Task: estimate the r2SCAN result for a freestanding 0.44-nm-thick (110)-oriented thin film of tetragonal Ru₂Al₃ (I4/mmm) (number of atomic layers N = 2) (remark: magnetic here, unlike the bulk, perhaps spuriously).
Answer: separation of atomic planes 1 and 2 from the top after relaxation 2.148 angstrom